[r²SCAN] tetragonal In4AuPd15 (P4/mmm): lattice constant a = 4.003 Å, lattice constant c = 19.82 Å
[HISS] tetragonal GaRhSr(100) slab (P4/nmm), thickness t = 17.4 Å: work function = 2.73 eV
[PBEsol] Cs2Rb2OBr2 (I4/mmm): energy of formation = -1.54 eV per atom
[r²SCAN] MgSO4 (I41/amd), (110) surface, 11.6 Å film: ionization potential = 8.32 eV
[MS1] Y2Sc4InN7 (Imm2): computed widest gap near the Fermi level = 0.847 eV, computed gap between filled and empty levels = 0.847 eV
[LDA] ScSbSe2Te (P1), Cl substituting for Te (next to 2 Sb and 1 Sc), 1 in 6 (remark: doubtful: it includes the strain energy of another functional's geometry): substitution energy = -0.51 eV
[vdW-DF-cx] tetragonal MoCs2Cl4Br2 (I4/mmm), point defect Rb(Cs), 1 out of 8: net spin moment of the cell = 8 μB, largest spin moment on one atom = 1.599 μB
[r²SCAN+rVV10] cubic Rh3Cr(111) slab (Pm-3m), thickness t = 4.3 Å (remark: doubtful): surface energy = 2.50 J/m²
[r²SCAN] rhombohedral Co4RhIr3 (R3m): volume = 12.8 Å³ per atom
[PBEsol] monoclinic VTi3Si8 (C2), point defect Bi(Si) (site 5 of 6), 1 out of 24: density of states within about 0.4 eV of the Fermi level = 0.460 states/eV per atom
[PET-OMAD-S (machine-learned potential)] BaCa4Zn (P4/mmm), (110) surface, 10.8 Å film: surface energy = 0.39 J/m²
[MS-PBEl] trigonal GaCo3Ti2 (P-3m1): net moment = 0.33 μB per atom